Computed values

W substituting for Al at the Σ5 (310)[001] symmetric tilt grain boundary in θ-CuAl2 (most stable site, one solute atom per 0.91 nm²) was studied in r²SCAN, where its shortest W-Al distance from the solute equals 2.61 Å, its shortest W-Cu distance from the solute equals 2.71 Å, its Hirshfeld magnetic moment of the W solute equals 0.00 μB and its Voronoi volume of the W solute equals 15.2 Å³. Within r²SCAN+rVV10, W substituting for Cu at the coincidence interface of Al-terminated θ-CuAl2(001) with two sheets of graphene (most stable site, one solute atom per 1.08 nm², matched at 3:20 surface cells, rotated by 15°, graphene strained by 3.5% and -0.4%) (remark: an idealized interface, with no sites tried inside the graphene) is found to have a shortest W-Al distance from the solute of 2.54 Å, a shortest W-Cu distance from the solute of 2.61 Å, a Bader charge of the W solute of -3.69 e and a Voronoi volume of the W solute of 15.1 Å³.